Formula  System  Method  Remark  Result
amorphous InGaZnO4 of low density (5.24 g/cm³)  Ga atom (neighbours O at 1.83, 1.84 and 1.89 Å; nearest metal Zn at 2.99 Å; 1.81 Å from the defect) with the most spin in its sphere at an O vacancy (charge +1; the missing O was bonded to 1 In, 2 Ga and 1 Zn; nearest metals Ga at 1.8 Å, Ga at 1.9 Å, In at 2.7 Å, Zn at 2.9 Å and Zn at 3.7 Å)  HSE06 on r²SCAN geometries  not checked against measurements; a learned potential made the glass; this method's Ga and In couplings were 30 to 70% too small in two measured radicals; the isotropic part lacks core polarization; this form is never the stable one in HSE06  Fermi contact term of the ⁶⁹Ga nucleus 1826 MHz; smallest-magnitude principal value of the ⁶⁹Ga hyperfine tensor 1756 MHz; ⁶⁹Ga hyperfine coupling A$_{yy}$ (intermediate-magnitude principal value) 1757 MHz; principal value of A(⁶⁹Ga) with the largest magnitude 1964 MHz
amorphous Ga-Zn oxide (Ga:Zn = 5:1)  Ga atom (neighbours O at 1.83, 1.84 and 1.85 Å; H at 1.86 Å; nearest metal Ga at 2.92 Å; 1.81 Å from the defect) at an O vacancy holding one H (charge 0; as H on metal; the missing O was bonded to 3 Ga; nearest metals Ga at 1.8 Å, Ga at 1.9 Å, Ga at 2.3 Å, Ga at 2.9 Å and Ga at 3.3 Å)  DFT-r2SCAN  not checked against measurements; a learned potential made the glass; this method's Ga and In couplings were 30 to 70% too small in two measured radicals; the isotropic part lacks core polarization; this form is never the stable one in HSE06  Fermi contact term of the ⁶⁹Ga nucleus 610 MHz; smallest-magnitude principal value of the ⁶⁹Ga hyperfine tensor 568 MHz; ⁶⁹Ga hyperfine coupling A$_{yy}$ (intermediate-magnitude principal value) 572 MHz; principal value of A(⁶⁹Ga) with the largest magnitude 689 MHz
amorphous Ga2O3  Ga atom (neighbours O at 1.82, 1.83, 1.87 and 1.88 Å; nearest metal Ga at 2.99 Å; 4.13 Å from the defect) at an O vacancy holding one H (charge 0; as H on metal; the missing O was bonded to 3 Ga; nearest metals Ga at 1.2 Å, Ga at 1.8 Å, Ga at 2.5 Å, Ga at 3.1 Å and Ga at 3.2 Å)  HSE06 on r²SCAN geometries  not checked against measurements; a learned potential made the glass; this method's Ga and In couplings were 30 to 70% too small in two measured radicals; the isotropic part lacks core polarization; this form is never the stable one in HSE06  Fermi contact term of the ⁶⁹Ga nucleus 35.9 MHz; smallest-magnitude principal value of the ⁶⁹Ga hyperfine tensor 34.0 MHz; ⁶⁹Ga hyperfine coupling A$_{yy}$ (intermediate-magnitude principal value) 34.8 MHz; principal value of A(⁶⁹Ga) with the largest magnitude 39.0 MHz
amorphous Ga-Zn oxide (Ga:Zn = 1:1)  metal with the most spin at an O vacancy (charge +1)  LAK on r²SCAN geometries  not checked against measurements; a learned potential made the glass; the isotropic part lacks core polarization; such forms are almost never the stable ones; some sites may ionize in a larger cell; some sites aren't minima in HSE06  isotropic ⁶⁹Ga hyperfine coupling (mean over 27 sites where that is Ga) 2107 MHz; isotropic ⁶⁹Ga hyperfine coupling (lowest of 27 sites where that is Ga) 794 MHz; isotropic ⁶⁹Ga hyperfine coupling (highest of 27 sites where that is Ga) 4385 MHz; scatter (1σ) of the isotropic ⁶⁹Ga hyperfine coupling (over 27 sites where that is Ga) 937 MHz
amorphous In-Ga oxide (In:Ga = 1:5)  Ga atom (neighbours O at 1.93, 1.94, 1.97, 1.97 and 1.98 Å; nearest metal Ga at 2.84 Å; 2.22 Å from the defect) at interstitial H (charge 0; as unbonded H; nearest metals Ga at 2.2 Å, Ga at 2.9 Å, Ga at 3.0 Å, Ga at 3.1 Å and Ga at 3.1 Å)  DFT-r2SCAN  a learned potential made the glass; this method's Ga and In couplings were 30 to 70% too small in two measured radicals; the isotropic part lacks core polarization; this form is never the stable one in HSE06  Fermi contact term of the ⁶⁹Ga nucleus -116 MHz; smallest-magnitude principal value of the ⁶⁹Ga hyperfine tensor -100 MHz; ⁶⁹Ga hyperfine coupling A$_{yy}$ (intermediate-magnitude principal value) -123 MHz; principal value of A(⁶⁹Ga) with the largest magnitude -125 MHz
a-GaZnO (Ga:Zn = 2:1)  Ga atom (neighbours O at 1.82, 1.83, 1.84 and 1.90 Å; nearest metal Ga at 3.05 Å; 4.78 Å from the defect) at an O vacancy holding one H (charge 0; as H on metal; the missing O was bonded to 3 Ga; nearest metals Ga at 1.6 Å, Ga at 1.9 Å, Ga at 2.1 Å, Ga at 3.6 Å and Ga at 3.6 Å)  LAK on r²SCAN geometries  not checked against measurements; a learned potential made the glass; the isotropic part lacks core polarization; this form is never the stable one in HSE06  Fermi contact term of the ⁶⁹Ga nucleus 64.5 MHz; smallest-magnitude principal value of the ⁶⁹Ga hyperfine tensor 62.3 MHz; ⁶⁹Ga hyperfine coupling A$_{yy}$ (intermediate-magnitude principal value) 62.5 MHz; principal value of A(⁶⁹Ga) with the largest magnitude 68.8 MHz